HSE06 run on monoclinic hafnium(IV) oxide (space group P2_1/c), hafnium interstitial, net spin 1 μB at charge +3 and 0 μB at charge +2 (remark: the host also self-traps holes; such values missed their lab check) finished: PL FWHM (0 K, hole capture, initial charge +2) = 0.45 eV
HSE06 run on 4H-carborundum (space group P6_3mc), calcium replacing silicon, on the quasi-cubic site of Si, net spin 1 μB at charge -1 and 0 μB at charge -2 (remark: such values missed their lab check) finished: free-to-bound emission linewidth at 0 K (electron capture in charge state -1) = 0.40 eV, PL FWHM (0 K, hole capture, initial charge -2) = 0.34 eV
HSE06 run on beta-trisilicon tetranitride (space group P6_3/m), platinum replacing silicon, net spin 0 μB at charge -2 and 1 μB at charge -3 (remark: the spin is unsure; such values missed their lab check) finished: free-to-bound emission linewidth at 0 K (electron capture in charge state -2) = 0.43 eV, PL FWHM (0 K, hole capture, initial charge -3) = 0.44 eV
r2SCAN run on diamond cubic elemental silicon (space group Fd-3m), indium-boron pair (In_Si–B_Si), net spin 1 μB at charge -1 and 0 μB at charge -2 (remark: the pair isn't bound at some charges; such values missed their lab check) finished: free-to-bound emission linewidth at 0 K (electron capture in charge state -1) = 0.14 eV, PL FWHM (0 K, hole capture, initial charge -2) = 0.07 eV
DD-r²SCAN run on wurtzite gallium mononitride, nitrogen interstitial, net spin 2 μB at charge +1 and 1 μB at charge 0 (remark: such values missed their lab check) finished: free-to-bound emission linewidth at 0 K (electron capture in charge state +1) = 0.41 eV, PL FWHM (0 K, hole capture, initial charge 0) = 0.50 eV
HISS run on beta-Ga2O3 (space group C2/m), N on O's site, on the O site with 3 Ga neighbours at a mean 1.91 Å, net spin 0 μB at charge +3 and 1 μB at charge +2, in a metastable form at charge +3 (remark: one charge is never the lowest (negative U); a lower electronic state was found; such values missed their lab check) finished: free-to-bound emission linewidth at 0 K (electron capture in charge state +3) = 0.63 eV